{"formula": "TaWMo2", "sg": "Cmmm, orthorhombic", "xc": "DFT-HSE06", "D(E) averaged from about 0.2 eV below to about 0.2 eV above E_F [states/eV per atom]": 0.348, "mean magnitude of the group velocity on the Fermi surface [10⁵ m/s]": 7.512}
{"formula": "Ca2CdSO6", "sg": "R-3, rhombohedral", "xc": "DFT-r2SCAN", "total (electronic + ionic) dielectric constant": 16}
{"formula": "2H-AlP", "case": "+1.6% biaxial strain in the (0001) plane", "xc": "DFT-r2SCAN", "atomic volume [Å³/atom]": 21}
{"formula": "Li3PSe3S", "sg": "Cm", "xc": "DFT-HSE06", "remark": "without LO-TO splitting", "maximum zone-center phonon frequency (no LO-TO splitting) [cm⁻¹]": 527}
{"formula": "MgCaO2", "sg": "Pmmn", "xc": "B3PW91", "calculated minimum direct band gap [eV]": 6.249}
{"formula": "W2CuRh", "sg": "Pmm2", "xc": "PET-OMat-S (machine-learned potential)", "formation energy from the elements [eV per atom]": 0.1}
{"formula": "Sr2GeO4", "sg": "P21/m, monoclinic", "case": "at 4 GPa", "xc": "GW (G₀W₀@r2SCAN)", "calculated minimum direct band gap [eV]": 6.271}
{"formula": "Nb2Ni", "sg": "I4/mcm, tetragonal", "xc": "TM", "calculated bandgap [eV]": 0.0}